Simulation summary

free-standing TiO₂(110) thin film (rutile, P42/mnm, 6 cation layers), 2×1 cell, bare, doped with 1 Zr for Ti per 38 Å² cell, dopants in the second cation layer | PBEsol on r2SCAN+rVV10 geometries (remark: the same calculation in r2SCAN+rVV10 missed its lab check) | segregation energy from the film's middle (negative if favorable): -0.040 eV per Zr